{"formula": "Zr₃NiPt₂ZnAl₂", "sg": "Amm2, orthorhombic", "case": "(010) slab, outermost layer Pt, subsurface Zr and, on the other side, outermost layer Al, subsurface ZrNiZn", "xc": "r2SCAN meta-GGA", "mean surface energy γ [J/m2]": 2.04, "mean tensile surface stress averaged over in-plane directions [N/m]": 0.6}
{"formula": "monoclinic Cu₂SiS₃", "case": "Cuᵢ diffusion, ion charge: 1, path: the easiest", "xc": "r2SCAN on a learned potential's paths", "migration energy barrier [eV]": 0.17}
{"formula": "calcium zinc oxysulfide", "sg": "P6₃mc, hexagonal", "case": "Ca_Zn, under the most favorable growth conditions for the defect", "xc": "r2SCAN with HSE06 band edges", "defect formation energy ΔH_D,q (q = +1, E_F = E_V) [eV]": 1.71, "defect formation energy ΔH_D,q (q = 0, E_F = E_V) [eV]": 1.42}
{"formula": "Ba₂P₂TeO₉", "sg": "P1̄, triclinic", "case": "Ba_Te", "xc": "HSE06 hybrid DFT", "(-/2-) CTL above the VBM [eV]": 1.63, "(-/2-) CTL below the CBM [eV]": 3.53}
{"formula": "Sm₁₁Ni₄In₉", "sg": "Cmmm, orthorhombic", "case": "v_Ni (q = 0), under nickel-rich conditions", "xc": "r2SCAN meta-GGA", "defect formation enthalpy ΔH_f [eV]": 0.75}
{"formula": "monoclinic sodium metathioantimonite", "sg": "C2/c, monoclinic", "case": "Sᵢ, under the most favorable growth conditions for the defect", "xc": "r2SCAN with HSE06 band edges", "remark": "further charges may be stable", "defect formation enthalpy with the Fermi energy at midgap [eV]": 0.95}
{"formula": "CsSmS₂", "sg": "R3̄m, rhombohedral", "case": "(0001) slab, outermost layer half a plane of Cs, subsurface S, from the bulk band edges", "xc": "HSE06 hybrid DFT", "remark": "4f levels left out", "conduction band minimum below the vacuum level [eV]": -0.55}
{"formula": "barium triselenide", "sg": "P4̄2₁m, tetragonal", "case": "N_Se, 2c site (0, 0.5, 0.17), most favorable growth conditions for this defect", "xc": "r2SCAN+rVV10 with HSE06 band edges", "defect formation energy ΔH_D,q (q = +1, E_F = E_V) [eV]": 3.35, "defect formation energy ΔH_D,q (q = 0, E_F = E_V) [eV]": 3.65, "defect formation energy ΔH_D,q (q = -1, E_F = E_V) [eV]": 4.78}
{"formula": "pyrochlore gadolinium ruthenate", "case": "v_Gd (q = 0), under gadolinium-rich conditions", "xc": "r2SCAN meta-GGA", "defect formation enthalpy ΔH_f [eV]": 8.58}
{"formula": "α-quartz silicon(IV) oxide", "sg": "P3₂21, trigonal", "case": "Mg_Si–Hᵢ center", "xc": "HSE06 hybrid DFT", "remark": "Mg_Si–H_i(-3) is lower with its parts further apart; the host may rearrange around Mg_Si–H_i(-3); Mg_Si–H_i(-3) may not be converged; shallow levels aren't counted", "most negative stable charge state [e]": -3}
{"formula": "perovskite YGaO₃", "case": "(110) slab, outermost layer O, subsurface half a plane of O and Y, from the bulk band edges", "xc": "r2SCAN meta-GGA", "E_vac − E_VBM [eV]": 7.33}
{"formula": "LiNbO3-type magnesium metastannate", "case": "(112̄0) slab, outermost layer O, subsurface 2 O", "xc": "r2SCAN meta-GGA", "outward displacement of the outermost O atoms relative to the slab centre [Å]": -0.01}
{"formula": "2H-tungsten(IV) sulfide", "sg": "P6₃/mmc, hexagonal", "case": "C_S", "xc": "HSE06 hybrid DFT", "remark": "shallow levels aren't counted", "highest thermodynamically stable charge state [e]": 0, "most negative stable charge state [e]": -2}
{"formula": "bilayer calcium ruthenate", "sg": "P2/c, monoclinic", "case": "(010) slab, outermost layer 2 O, subsurface O", "xc": "r2SCAN meta-GGA", "mean in-plane tensile surface stress [N/m]": 1.3}
{"formula": "bixbyite diindium trioxide", "sg": "Ia3̄, cubic", "case": "v_O–Hᵢ center", "xc": "PBE0", "remark": "the atom fills the vacancy", "(3+/+) CTL above the VBM [eV]": 2.41}
{"formula": "La₂Rh₃IrGe₄", "sg": "P4̄m2, tetragonal", "case": "(100) slab, outermost layer LaRh₂Ge₂, subsurface LaRhIrGe₂", "xc": "r2SCAN meta-GGA", "electron work function [eV]": 3.96}
{"formula": "KVP₂S₇", "sg": "C2, monoclinic", "case": "(001) slab, outermost layer half a plane of K, subsurface S, from the bulk band edges", "xc": "r2SCAN meta-GGA", "conduction band minimum below the vacuum level [eV]": 3.88}
{"formula": "Ca2LaCu6", "sg": "P6/mmm", "case": "(10-10) surface, ending in CaCu2 over LaCu2", "xc": "r2SCAN meta-GGA", "electron work function [eV]": 3.33}
{"formula": "CaMg₂As₂", "sg": "P3̄m1, trigonal", "case": "Li_Ca", "xc": "HSE06 hybrid DFT", "(0/-) CTL above the VBM [eV]": 0.03, "(0/-) CTL below the CBM [eV]": 1.88}
{"formula": "HfSiO4", "sg": "I41/amd", "case": "Ti on Hf's site next to a vacancy of Si", "xc": "HSE06 hybrid DFT", "remark": "the host may rearrange around Ti_Hf–v_Si(+1); a lower state of Ti_Hf–v_Si(+1) may be missing; Ti_Hf–v_Si can rearrange into a lower defect", "net magnetic moment of the defect with charge +1 [Bohr magnetons]": 1}
{"formula": "ordered Ge₀.₇₅Si₀.₂₅O₂", "sg": "P3₂21, trigonal", "case": "Oᵢ", "xc": "r2SCAN with HSE06 band edges", "zero-phonon line (ZPL) for hole capture at q = -1 [eV]": 3.36, "structural relaxation energy after a defect of charge -1 captures a hole [eV]": 2.10, "E_em (radiative h⁺ capture, initial charge -1) [eV]": 1.26, "emission linewidth at room temperature for hole capture by the -1 charge state [eV]": 0.82}
{"formula": "indium antimony telluride", "sg": "Immm, orthorhombic", "case": "(010) slab, outermost layer In₃SbTe₂, subsurface In₃SbTe₂", "xc": "r2SCAN+rVV10", "electron work function [eV]": 4.35}
{"formula": "alpha-nickel(II) molybdate", "case": "(110) slab, outermost layer 2 O, subsurface NiO, from the bulk band edges", "xc": "HSE06 hybrid DFT", "E_vac − E_VBM [eV]": 7.50}
{"formula": "Ba₁₂Ga₃O₄", "sg": "Im3̄, cubic", "case": "(100) slab, outermost layer 2 Ba, subsurface 2 Ba and 4 O and, on the other side, outermost layer Ba₄Ga₃, subsurface 2 Ba", "xc": "r2SCAN+rVV10", "mean surface energy γ [J/m2]": 0.55, "mean tensile surface stress averaged over in-plane directions [N/m]": 0.7}